Crystal	Functional	Remark	Barrier height from the separately adsorbed reactants [eV]
Langmuir–Hinshelwood step cyclo[C(CH(CH₃)₂)CH(O)CHC(CH₃)CHCH](a) + O(a) → cyclo[C(CH(CH₃)₂)CH(O)CHC(CH₂)CHCH](a) + OH(a) over Ru(0001)	RPBE//rev-vdW-DF2	-	1.29
the reaction CH2* + O* → CH* + OH* on Mo(110)	rev-vdW-DF2	this method missed its lab check	1.12